Within MS-B86bl, a (100)-oriented film of CaAl2Te4 (film thickness ~12 Å, plane indexed on the ordered lattice, S replacing the outermost Te atoms) is found to have an ionization energy of 5.80 eV.
Within r2SCAN+SOC, BaSr2Zn (P4mm) is found to have a density of states within about 0.4 eV of the Fermi level of 0.998 states/eV per atom.